{"formula": "biphosphammite (H6PNO4)", "case": "Si_P center, 1/4 substitution", "xc": "vdW-DF-cx", "net spin magnetisation per cell [Bohr magnetons]": 1}
{"formula": "Ba3RhC3N3", "sg": "P63/m", "case": "B substituting for C, 1 in 12", "xc": "r2SCAN+D3(BJ)", "remark": "doubtful: the moment doesn't fit the electron count, so bands are partly filled on this k-mesh", "net spin magnetisation per cell [Bohr magnetons]": 0.780, "maximum local spin moment [Bohr magnetons]": 0.068}
{"formula": "CaAs2", "sg": "Pnma, no. 62", "case": "Si_As center (7-fold site), 1/16 substitution", "xc": "r2SCAN+rVV10", "remark": "doubtful", "net spin magnetisation per cell [Bohr magnetons]": 0.481, "maximum local spin moment [Bohr magnetons]": 0.078}
{"formula": "NiLa2GeO6", "sg": "C2/m, no. 12", "case": "In_Ge center, 1/4 substitution", "xc": "r²SCAN", "remark": "not the ground state", "net spin magnetisation per cell [Bohr magnetons]": 7, "maximum local spin moment [Bohr magnetons]": 1.625}
{"formula": "VP2O7", "sg": "P1, no. 1", "case": "Cl_O center (site 2 of 4), 1/28 substitution", "xc": "optB88-vdW", "net spin magnetisation per cell [Bohr magnetons]": 4.999, "maximum local spin moment [Bohr magnetons]": 1.720}
{"formula": "4Hb-TaSe2", "case": "Ti_Ta center (site 2 of 2), 1/12 substitution", "xc": "rVV10", "remark": "doubtful", "net spin magnetisation per cell [Bohr magnetons]": 1.623, "maximum local spin moment [Bohr magnetons]": 0.495}
{"formula": "Sn3O4", "sg": "P2_1/c, no. 14", "case": "Ir_Sn center (6-fold site), 1/12 substitution", "xc": "LDA", "net spin magnetisation per cell [Bohr magnetons]": 1, "maximum local spin moment [Bohr magnetons]": 0.590}
{"formula": "CrCaF6", "sg": "R-3, no. 148", "case": "Bi_Ca center, 1/4 substitution", "xc": "r²SCAN", "net spin magnetisation per cell [Bohr magnetons]": 9, "maximum local spin moment [Bohr magnetons]": 1.989}
{"formula": "melilite-type CuBa2Ge2O7", "case": "P_O center (next to 2 Ge), 1/28 substitution", "xc": "MS-B86bl", "net spin magnetisation per cell [Bohr magnetons]": 5, "maximum local spin moment [Bohr magnetons]": 0.673}
{"formula": "wurtzite CdTe", "case": "Co_Cd center, 1/18 substitution", "xc": "AK13", "net spin magnetisation per cell [Bohr magnetons]": 3.003, "maximum local spin moment [Bohr magnetons]": 2.420}
{"formula": "zinc-blende GaN", "sg": "F-43m, no. 216", "case": "Cr_Ga center, Cr doping level: 12.5%", "xc": "r²SCAN", "net spin magnetisation per cell [Bohr magnetons]": 3, "maximum local spin moment [Bohr magnetons]": 2.505}
{"formula": "Ga4InP4Sb", "sg": "Imm2, no. 44", "case": "neutral Ga_P center (next to 4 Ga), periodic cell with 30 atoms", "xc": "r²SCAN", "remark": "doubtful: the moment doesn't fit the electron count, so bands are partly filled on this k-mesh", "net spin magnetisation per cell [Bohr magnetons]": 0.795, "maximum local spin moment [Bohr magnetons]": 0.085}